First-principles data

r²SCAN predicts that Th<sub>8</sub>Zn<sub>5</sub>Ga<sub>3</sub>Si<sub>10</sub> (Amm2, orthorhombic) has a ΔH<sub>f</sub> of -0.60 eV atom⁻¹.
r²SCAN predicts that NaBa3SiS3 (I-43m) has a ΔH<sub>f</sub> of -1.79 eV atom⁻¹.
r²SCAN predicts that Be<sub>7</sub>HgPo<sub>8</sub> (C2, monoclinic) has a ΔH<sub>f</sub> of -0.10 eV atom⁻¹.
r²SCAN gives TaBe (Fd-3m, cubic) a ΔH<sub>f</sub> of -0.12 eV atom⁻¹.
r2SCAN-L predicts that Ni12Ir4Ge10BAs5 (P1) has a ΔH<sub>f</sub> of -0.23 eV atom⁻¹.
r2SCAN+U predicts that Ba<sub>8</sub>Cu<sub>4</sub>(AsO<sub>4</sub>)<sub>7</sub>(PO<sub>4</sub>) (Pm, monoclinic) has a ΔH<sub>f</sub> of -2.22 eV atom⁻¹.
r²SCAN predicts that AgZr<sub>3</sub>Te<sub>6</sub> (P-31m, trigonal) has a ΔH<sub>f</sub> of -0.93 eV atom⁻¹.
r2SCAN+U gives La<sub>2</sub>MgNiO<sub>6</sub> (C2/m, monoclinic) a ΔH<sub>f</sub> of -2.83 eV atom⁻¹.
r2SCANh gives Zn16PdSn7O32 (C2/m) a ΔH<sub>f</sub> of -1.66 eV atom⁻¹.
r²SCAN gives La<sub>2</sub>ThScNi<sub>2</sub> (Pmm2, orthorhombic) a ΔH<sub>f</sub> of -0.13 eV atom⁻¹.
r²SCAN gives Li<sub>4</sub>NBr (P4/mmm, tetragonal) a ΔH<sub>f</sub> of -0.86 eV atom⁻¹.
r²SCAN gives KScTe<sub>2</sub> (P6<sub>3</sub>/mmc, hexagonal) a ΔH<sub>f</sub> of -1.48 eV atom⁻¹.